Computed values

electron-impact ion-pair formation from gas-phase AlOF giving AlF⁺ and O⁻ was studied in B2GP-PLYP-D3(BJ)//ωB97X-D3(BJ) (remark: not checked against measurements), where its thermodynamic threshold (T = 0 K) equals 12.38 eV.
the gas-phase dissociative ionization e⁻ + WCl5(NHMe2) → WCl4(NHMe2) + Cl⁺ + 2 e⁻ was studied in r²SCAN-D4//ωB97X-D3(BJ) (remark: not checked against measurements), where its thermodynamic threshold (T = 0 K) equals 15.96 eV.
dissociative ionization of gaseous InHI2 into InHI + I⁺ + 2 e⁻ by electron impact was studied in ωB97M-V//ωB97X-D3(BJ) (remark: not checked against measurements), where its thermodynamic threshold (T = 0 K) equals 13.07 eV.
electron attachment to an isolated Si(GeH3)F3 molecule with dissociation into neutral SiF3 and the GeH3⁻ anion was studied in B2GP-PLYP-D3(BJ)//ωB97X-D3(BJ) (remark: not checked against measurements), where its thermodynamic threshold (T = 0 K) equals 1.87 eV.
the gas-phase dissociative ionization e⁻ + Mg(tBu)Cl → MgCl⁺ + tBu + 2 e⁻ was studied in ωB97M-V//ωB97X-D3(BJ) (remark: not checked against measurements), where its thermodynamic threshold (T = 0 K) equals 9.73 eV.
Within PBE0-D3(BJ)//ωB97X-D3(BJ), the gas-phase dissociative electron attachment e⁻ + Ru(EtCp)(dmpd) → Ru(EtCp)⁻ + dmpd (dmpd: 2,4-dimethylpentadienyl) (remark: not checked against measurements; a ground state's spin is unsure) is found to have a thermodynamic threshold (T = 0 K) of 4.59 eV.
Within ωB97M-V//ωB97X-D3(BJ), the gas-phase dissociative ionization e⁻ + ZnEt(OSiH3) → Zn(OSiH3) + C2H5⁺ + 2 e⁻ (remark: not checked against measurements) is found to have a thermodynamic threshold (T = 0 K) of 11.02 eV.
Within CCSD(T)//ωB97X-D3(BJ), VI3⁻ formation by electron attachment to gas-phase VI4 with loss of a neutral iodine atom (remark: not checked against measurements; a large triples correction) is found to have a thermodynamic threshold (T = 0 K) of -1.28 eV.
the gas-phase dissociative ionization e⁻ + TMDSO → (CH3)2SiHOSiH(CH2)CH3 + H⁺ + 2 e⁻ (parent molecule: 1,1,3,3-tetramethyldisiloxane) was studied in PBE0-D3(BJ)//ωB97X-D3(BJ) (remark: not checked against measurements), where its thermodynamic threshold (T = 0 K) equals 17.82 eV.
Within CCSD(T)//ωB97X-D3(BJ), the gas-phase dissociative electron attachment e⁻ + Zr(NH2)2(NMe2) → Zr(NH2)(NMe2)⁻ + NH2 (remark: not checked against measurements) is found to have a thermodynamic threshold (T = 0 K) of 3.95 eV.
Br⁻ production by DEA to gas-phase AsFBr2 with AsFBr as the neutral fragment was studied in PBE0-D3(BJ)//ωB97X-D3(BJ) (remark: not checked against measurements), where its thermodynamic threshold (T = 0 K) equals -0.54 eV.
the gas-phase ion-pair formation e⁻ + Co(allyl) → Co⁺ + allyl⁻ + e⁻ was studied in B2GP-PLYP-D3(BJ)//ωB97X-D3(BJ) (remark: not checked against measurements), where its thermodynamic threshold (T = 0 K) equals 8.78 eV.